DFT results

At the HSE06 level, Cd_Sc in Sc₂WRh₉ (space group P4/mmm, no. 123) (substituted fraction x = 1/8) shows an electronic density of states near the Fermi level (within about 0.4 eV) of 0.537 states/eV per atom.
According to PBEsol, neutral Hᵢ in La₃CuN₃ (space group P4/mmm, no. 123) (28-site supercell) has an electronic density of states near the Fermi level (within about 0.4 eV) of 0.200 states/eV per atom.
At the PBEsol level, a free-standing 2D crystal of SbBO₃ shows a conduction band minimum below the vacuum level of 2.4 eV.
At the HSE06 level, Rh5GaS8 (space group F222) shows an electronic density of states near the Fermi level (within about 0.4 eV) of 0.289 states/eV per atom.